{"compound": "ThVO4F", "space_group": "No. 64", "method": "r2SCAN", "calculated density [g cm⁻³]": 5.33, "signed distance to the hull of all other phases (positive above) [meV per atom]": -30, "cohesive energy per atom [eV atom⁻¹]": 6.71}
{"compound": "(H3O)2KAl3F12", "space_group": "No. 166", "method": "r2SCAN+rVV10", "calculated density [g cm⁻³]": 2.12, "signed distance to the hull of all other phases (positive above) [meV per atom]": 29, "cohesive energy per atom [eV atom⁻¹]": 4.54}
{"compound": "TlCl", "space_group": "No. 194", "measured": "TlCl (Pm-3m): density 7004 kg/m³ (303 K), cohesive energy 2.6 eV per atom", "method": "r2SCAN+rVV10", "calculated density [g cm⁻³]": 5.02, "cohesive energy per atom [eV atom⁻¹]": 2.91}
{"compound": "MnPuF6", "space_group": "No. 63", "method": "r2SCAN+U", "calculated density [g cm⁻³]": 4.13}